Calculated properties

formula, space group, method, lowest optical phonon at the zone centre (negative if imaginary) [cm⁻¹]
CuIn3As2S2, P-4m2, PET-MAD-S 1.6 (machine-learned potential), 50.34